Simulation summary

the gas-phase ion-pair formation e⁻ + BMe2(SiMe3) → BMe(SiMe3)⁺ + CH3⁻ + e⁻
functional: CCSD(T)//ωB97X-D3(BJ)
remark: not checked against measurements
thermochemical threshold energy at 0 K: 10.15 eV

gas-phase dissociative electron attachment e⁻ + MoO2(NEtMe) → MoO2 + NEtMe⁻
functional: CCSD(T)//ωB97X-D3(BJ)
remark: not checked against measurements; some of this molecule's thresholds have a large triples correction
thermochemical threshold energy at 0 K: 3.43 eV

gas-phase dissociative ionization e⁻ + TiCl3(NMe2) → TiCl3 + NMe2⁺ (rearranged) + 2 e⁻
functional: PBE0-D3(BJ)//ωB97X-D3(BJ)
remark: not checked against measurements
thermochemical threshold energy at 0 K: 8.88 eV

electron-induced ion-pair dissociation of gaseous Cr(CO)₄(PH₃) into CO⁺ and Cr(CO)₃(PH₃)⁻
functional: ωB97M-V//ωB97X-D3(BJ)
remark: not checked against measurements
thermochemical threshold energy at 0 K: 14.72 eV

the gas-phase ion-pair formation e⁻ + NbCl5(NMe3) → NbCl5⁻ + NMe3⁺ + e⁻
functional: PBE0-D3(BJ)//ωB97X-D3(BJ)
remark: not checked against measurements
thermochemical threshold energy at 0 K: 5.29 eV

gas-phase dissociative electron attachment e⁻ + Se(tBu)2 → Se(tBu) + tBu⁻
functional: CCSD(T)//ωB97X-D3(BJ)
remark: not checked against measurements
thermochemical threshold energy at 0 K: 2.47 eV

gas-phase ion-pair formation e⁻ + SeMePh → SeMe⁻ + Ph⁺ + e⁻
functional: ωB97M-V//ωB97X-D3(BJ)
remark: not checked against measurements
thermochemical threshold energy at 0 K: 9.53 eV

gas-phase dissociative electron attachment e⁻ + Hf(NH2)3(NMe2) → Hf(NH2)2(NMe2)⁻ + NH2
functional: CCSD(T)//ωB97X-D3(BJ)
remark: not checked against measurements
thermochemical threshold energy at 0 K: 4.12 eV

Cr(CO)₃(OH₂)⁻ formation through loss of neutral CO in DEA to gaseous Cr(CO)₄(OH₂)
functional: PBE0-D3(BJ)//ωB97X-D3(BJ)
remark: not checked against measurements; the double hybrid and the other functionals disagree; a ground state's spin is unsure
thermochemical threshold energy at 0 K: 0.80 eV

gas-phase dissociative ionization e⁻ + Sc(SiMe3)Cl2 → ScCl2⁺ + SiMe3 + 2 e⁻
functional: CCSD(T)//ωB97X-D3(BJ)
remark: not checked against measurements
thermochemical threshold energy at 0 K: 9.55 eV

gas-phase dissociative ionization e⁻ + In(NH2)(NHtBu)2 → In(NHtBu)2 + NH2⁺ + 2 e⁻
functional: PBE0-D3(BJ)//ωB97X-D3(BJ)
remark: not checked against measurements
thermochemical threshold energy at 0 K: 13.97 eV

the gas-phase ion-pair formation e⁻ + S(OEt)2 → S(OEt)⁻ + OEt⁺ (rearranged) + e⁻
functional: CCSD(T)//ωB97X-D3(BJ)
remark: not checked against measurements
thermochemical threshold energy at 0 K: 7.39 eV

TaF₅⁺ + H₂O + 2e⁻ channel in electron ionization of gas-phase TaF₅(OH₂)
functional: CCSD(T)//ωB97X-D3(BJ)
remark: not checked against measurements
thermochemical threshold energy at 0 K: 14.33 eV

gas-phase ion-pair formation e⁻ + Co(CO)(NO)(CNMe) → Co(NO)(CNMe)⁻ + CO⁺ + e⁻, CNMe: methyl isocyanide
functional: CCSD(T)//ωB97X-D3(BJ)
remark: not checked against measurements; some of this molecule's thresholds have a large triples correction
thermochemical threshold energy at 0 K: 14.64 eV

gas-phase dissociative electron attachment e⁻ + SbH2(NHtBu) → SbH(NHtBu)⁻ + H
functional: ωB97M-V//ωB97X-D3(BJ)
remark: not checked against measurements
thermochemical threshold energy at 0 K: 1.52 eV

the gas-phase dissociative ionization e⁻ + W(CO)4(NMe3) → W(CO)3(NMe3) + CO⁺ + 2 e⁻
functional: ωB97M-V//ωB97X-D3(BJ)
remark: not checked against measurements
thermochemical threshold energy at 0 K: 15.91 eV